## nitrogen substituting for oxygen in amorphous InGaZnO4, O site originally coordinated by Ga (1.84 Å), Zn (1.96 Å) and In (2.19 Å)
HSE06 (relaxed in HSE06) results
remark: a learned potential made the glass; not checked against measurements, and a related check on crystals missed; one site in one model; includes a lasting rearrangement of the glass
defect correlation energy U_eff: 0.81 eV

## Ga vacancy near the interface of Al2O3 on GaN(0001), 6.1 Å into the GaN from interface 1 (Ga-face (0001) GaN against Al2O3), site bonded to 4 N
HSE06 results
remark: one site in one model; this method missed its lab check
effective electron correlation energy, U_eff, of the defect in charge state -1: 0.41 eV

## self-trapped-hole peroxide state (q = +2) in a-In-Ga-Zn-O with In:Ga:Zn = 2:1:1, localized within a few Å of an O site at the valence band maximum, originally coordinated by one Zn (1.92 Å) and two In (2.06, 2.13 Å)
DD-PBE0 results
remark: a learned potential made the glass; not checked against measurements, and a related check on crystals missed; a single hole may be bound too weakly; one site in one model
defect correlation energy U_eff: -0.54 eV

## N on O's site in amorphous In-Ga-Zn oxide (In:Ga:Zn = 4:1:1), mean over 3 sites with 4 In around the replaced O
HSE06 results
remark: a learned potential made the glass; not checked against measurements, and a related check on crystals missed; a single hole may be bound too weakly
defect correlation energy U_eff: -0.10 eV